Calculated properties

formula & symmetry & case & method & remark & result \\
\hline
Cu$_2$SeO$_6$ & P$\bar{1}$ & - & r2SCAN+rVV10 & - & calculated VBM–CBM gap 0.81 eV \\
Pd$_2$O(SO$_4$) & I4$_1$/a & - & r2SCAN+rVV10 & - & V/N 11.8 Å³/atom \\
Be$_3$CO & R$\bar{3}$ & - & DFT-HSE06 & - & calculated direct band gap 3.63 eV \\
Ba$_{2}$CrO$_{6}$Ru & R$\bar{3}$m & - & r2SCANh & - & band gap calculated with the r2SCANh hybrid functional 1.87 eV; difference between the direct and fundamental band gaps (r2SCANh) 0.03 eV \\
BaSn$_2$Sb$_2$ & P6$_3$/mmc & - & G₀W₀@HSE06 with spin-orbit coupling & - & E$_{inv}$ (G0W0, negative for inverted bands) -0.01 eV; G₀W₀ margin of the topological class 0.01 eV \\
Zn$_2$CrN$_3$(010) surface & Cmc2$_1$ & - & DFT-r2SCAN & - & work function Φ 4.33 eV \\
Ge$_5$SiO$_{12}$ & P$\bar{1}$ & - & DFT-r2SCAN & - & formation enthalpy -1.95 eV/atom \\
Te2S5 & C2 & - & r2SCAN+rVV10 & - & V/N 27.5 Å³/atom \\
PdAg$_2$ & P$\bar{3}$m1 & - & DFT-r2SCAN & - & magnetic moment 0.00 μ_B/atom \\
Co$_2$MnO$_5$(OH) & Pmn2$_1$ & - & DFT-r2SCAN & - & K$_0$ 225 GPa \\
Au$_2$SnO$_4$ & C2 & - & r2SCAN+rVV10 & - & formation enthalpy -0.87 eV/atom \\
KAlGe & Pnma & - & HSEsol & - & V/N 22.5 Å³/atom \\
Fr2SbH & I4mm & - & DFT-HSE06 & - & calculated direct band gap 1.81 eV \\
rubidium lead trichloride & P6$_3$/mmc & - & r2SCAN+rVV10 & - & magnetic moment 0.00 μ_B/atom \\
Ag3ScO3 & P-1 & - & DFT-r2SCAN & - & formation enthalpy -1.47 eV/atom \\
Ni$_2$Pd$_3$Cu$_3$ & P4mm & double counting: fixed, bands: r2scan, kelvin: 600 & r2SCAN+DMFT at 600 K with a fixed double counting & - & share of the density of states projected onto magnetic ions at the poorer gap edge in dynamical mean-field theory (0 if there is no gap or a wide band sets it) 0.00 % \\
BaLaCoGa$_6$ & F$\bar{4}$3m & - & DFT-r2SCAN & - & formation enthalpy -0.38 eV/atom \\
Nb$_3$Fe$_2$Pd & Fd$\bar{3}$m & - & DFT-PBEsol & - & elastic shear modulus 28 GPa; Young's modulus 82 GPa \\
FrK$_2$As(210) surface & Fm$\bar{3}$m & - & DFT-PBEsol & perhaps lowered by a distortion & surface energy σ 0.19 J/m² \\
MnFeHfN$_3$ & Imm2 & - & DFT-r2SCAN & - & formation enthalpy -0.85 eV/atom \\
NiAs-type vanadium monotelluride & - & transition: Néel & HSE06 fit to orders, Monte Carlo & - & T_N from exchange constants fitted to HSE06 energies of spin configurations 540 K \\
CoBe$_3$ & Pm$\bar{3}$m & - & DFT-PBEsol & - & elastic shear modulus 78 GPa; Young's modulus 204 GPa \\
Bi$_3$NbO$_5$ & I4mm & - & r2SCAN+rVV10 & - & ρ 8.22 g/cc; decomposition energy (negative if stable) 204 meV atom⁻¹; E$_{coh}$ per atom 4.80 eV/atom; density of states at the Fermi level 0.10 per eV per atom \\
CuFePtCr$_2$Te$_4$ & P3m1 & - & DFT-r2SCAN & the magnetic order is undecided & largest atom-resolved magnetic moment 3.34 μ_B; saturation magnetization 0.18 T; spin polarization ratio at the Fermi energy (absolute value) 25 % \\
Ti3OsIr & I4mm & - & DFT-PBEsol & - & formation enthalpy -0.69 eV/atom \\
Mn$_3$Fe$_4$Pd(111) surface & Fmmm & - & DFT-r2SCAN & - & surface energy σ 1.82 J/m² \\
Y2FeS5 & P21/c & - & r2SCAN+rVV10 & - & formation enthalpy -1.61 eV/atom \\
La$_2$BiS$_5$ & P2$_1$/m & - & r2SCAN+rVV10 & - & magnetic moment 0.00 μ_B/atom \\
La$_2$ThSi$_3$O$_{11}$ & Pn$\bar{3}$ & - & DFT-r2SCAN & - & V/N 10.8 Å³/atom \\
Cu$_5$MoO$_4$ & P2$_1$/c & - & DFT-r2SCAN & - & V/N 12.0 Å³/atom \\
TiVO2 & P63/mmc & - & DFT-HSE06 & - & largest atom-resolved magnetic moment 2.11 μ_B; saturation magnetization 0.00 T; FM stabilisation energy against the most favourable competing order -291 meV per magnetic atom \\
Co3Ni3Cu & P4/nmm & - & DFT-r2SCAN & the magnetic order is undecided & largest atom-resolved magnetic moment 2.01 μ_B; saturation magnetization 0.00 T; spin polarization ratio at the Fermi energy (absolute value) 0.00 %; FM stabilisation energy against the most favourable competing order 0.0 meV per magnetic atom \\